Computed values

| formula | symmetry | case | method | remark | result |
|---|---|---|---|---|---|
| TiSi2 (titanium disilicide) | Cmcm | 0.2 at.% excess Ti | PBEsol + transition-state theory with r2SCAN vibrations | the same calculation in r2SCAN missed its lab check on diffusion in compounds; leaves out a mechanism that could be faster; a lower path may exist | Arrhenius activation energy of the c-axis mass-transport diffusion coefficient of Ti (not the tracer coefficient) at 300 °C 5.14 eV; log10 D_Ti (cm²/s) at 100 °C, ∥ c, net transport, not tracer -67.1; log10 D_Ti (cm²/s) at 300 °C, ∥ c, net transport, not tracer -42.9; log10 D_Ti (cm²/s) at 400 °C, ∥ c, net transport, not tracer -36.2 |
| TiSi (titanium monosilicide) | Pnma | stoichiometric crystal | PBEsol + transition-state theory with r2SCAN vibrations | the same calculation in r2SCAN missed its lab check on diffusion in compounds; leaves out a mechanism that could be faster; a lower path may exist | activation energy for net-transport (not tracer) diffusion of Ti along the a axis at 300 °C 5.73 eV; base-10 logarithm of the net-transport diffusion coefficient of titanium along [100], as distinct from its tracer value, in cm²/s at 100 °C -76.1; base-10 logarithm of the net-transport diffusion coefficient of titanium along [100], as distinct from its tracer value, in cm²/s at 300 °C -49.1; base-10 logarithm of the net-transport diffusion coefficient of titanium along [100], as distinct from its tracer value, in cm²/s at 400 °C -41.6 |